DFT results

- Li5MgMn2N3S [Pc], (110) surface: r2SCAN surface energy 0.94 J/m²
- CuAl2-type FeGe2, (112) surface plane: PBEsol surface energy 1.42 J/m²
- Cs10CrO5N15F [P1], (01-1) surface plane, non-spin-polarized: r²SCAN+rVV10 surface energy 0.25 J/m²
- Na2MgIn7 [P-4m2], (110) surface: r2SCAN surface energy 0.53 J/m²
- CdNa3OF3 [P4/mmm], (001) surface plane: r2SCAN surface energy 0.34 J/m²
- Mn5SiO12 [Cmmm], (310) surface plane: r²SCAN+U surface energy 1.46 J/m²
- GeS2 [I-42d], (100) surface plane: r2SCAN surface energy 0.53 J/m²
- SnZnNa2O4 [I-42m], (112) surface plane: r2SCAN surface energy 0.89 J/m²
- CoVNa2H6 [Fm-3m], (311) surface plane: r²SCAN+rVV10 surface energy 0.97 J/m²
- Pt3Ir3Zr2 [P6_3/mmc], (20-21) surface plane: r2SCAN surface energy 2.53 J/m²
- Ti3Se4 [P6_3/m], (21-30) surface plane: r2SCAN surface energy 0.64 J/m²
- Bi2Ag2SrBa [Pnnm], (201) surface plane: r²SCAN+rVV10 surface energy 0.71 J/m²
- LaMoN3 [C2/c], (110) surface: r2SCAN surface energy 0.84 J/m²
- Rh4Fe3 [C2/m], (11-2) surface plane: r2SCAN surface energy 2.19 J/m²
- B4C [Cc], (10-1) surface plane: r2SCAN (remark: may be polar) surface energy 2.83 J/m²
- As2Se2S [C2/m], (40-1) surface: r²SCAN+rVV10 surface energy 0.27 J/m²
- Fe2W [P6_3/mmc], (10-10) surface plane: r2SCAN surface energy 2.95 J/m²
- wurtzite HgSe, (10-12) surface plane: r²SCAN+rVV10 surface energy 0.35 J/m²
- Co4Mo3MgGe4 [I-42m], (100) surface plane, non-spin-polarized: r²SCAN+rVV10 surface energy 2.78 J/m²
- As4Te4 [P21/c], (111) surface: r²SCAN+rVV10 surface energy 0.24 J/m²
- Fe2NiO4 [Ima2], (010) surface plane: r²SCAN+U (remark: may be polar) surface energy 1.41 J/m²
- FePTe [P2_1/c], (100) surface plane, non-spin-polarized: r2SCAN surface energy 0.80 J/m²
- Sn4Ba3Ge2 [P-3m1], (01-13) surface plane: r2SCAN surface energy 0.48 J/m²
- VO [Cmcm], (010) surface: r2SCAN surface energy 1.71 J/m²
- Co9Ta2Ti [P4/mmm], (112) surface plane: r2SCAN surface energy 2.74 J/m²
- GaSn3Sb [C2/m], (201) surface: r²SCAN+rVV10 surface energy 0.77 J/m²
- Re2La2O7 [Fd-3m], (110) surface plane: r2SCAN surface energy 1.06 J/m²
- Fe9Si [P4/mmm], (105) surface plane: r2SCAN surface energy 2.37 J/m²
- MoCsO3F [P-42_1m], (100) surface plane: r²SCAN+rVV10 (remark: may be polar) surface energy 1.00 J/m²
- Ti3Mo13 [Amm2], (013) surface: r2SCAN surface energy 3.18 J/m²
- LiSbF6 [R-3], (11-20) surface plane: r2SCAN surface energy 0.25 J/m²
- Mg2V3O8 [P63mc], (10-10) surface: r2SCAN surface energy 1.21 J/m²